Calculations on thermal ALD of Co on Co(0001) from Co(Me-amd)2, then O2, then NH3 (doses: 10 Pa for 2 s then 100 Pa for 10 s then 100 Pa for 10 s, with 5 s purges, Me-amd: N,N'-dimethylacetamidinate) with a mean-field microkinetic model on optB88-vdW//rev-vdW-DF2 (worse than guessing on published processes) (remark: this model missed its lab check; the model has no sink for the precursor's carbon, so any that stays limits growth; saturation is unsure, as dense layers rebuild the surface) yield a lowest temperature of the ALD window (scanned from 50 to 400 °C) of 350 °C.